Computed values

Formula & Space group & Case & Theory & Remark & Result \\
\hline
half-Heusler LaPdBi & - & (100) face & RPBE & - & adsorption energy of H by RPBE 0.48 eV \\
Na3InBi2 & P2_1/c, no. 14 & (21-1) face & RPBE & relaxed again to a volume 10% larger than its try's & adsorption energy of H by RPBE 0.15 eV; adsorption energy of OH by RPBE -0.77 eV; adsorption energy of H less that of OH by RPBE 0.92 eV \\